thermal Ir ALD on Ir(111) using CpIr(CO)2 followed by O3, doses: 10 Pa for 2 s then 100 Pa for 10 s, with 5 s purges by a mean-field microkinetic model on r²SCAN+rVV10//rev-vdW-DF2 (worse than guessing on published processes) (remark: this model missed its lab check; the precursor already loosens a ligand as it lands; the model has no sink for the precursor's carbon, so any that stays limits growth; no sign that the precursor is stable; saturation is unsure, as dense layers rebuild the surface) => top of the ALD temperature window over a 50 to 400 °C sweep 400 °C
ABC-type thermal Rh ALD on Rh(111) (A = Rh(cod)Cp, B = O2, C = CH3OH), doses: 10 Pa for 2 s then 100 Pa for 10 s then 100 Pa for 10 s, with 5 s purges, cod: 1,5-cyclooctadiene by a mean-field microkinetic model on r²SCAN+rVV10//rev-vdW-DF2 (worse than guessing on published processes) (remark: this model missed its lab check; the model has no sink for the precursor's carbon, so any that stays limits growth; no sign that the precursor is stable; the slab's lower magnetic state isn't used) => top of the ALD temperature window over a 50 to 400 °C sweep 400 °C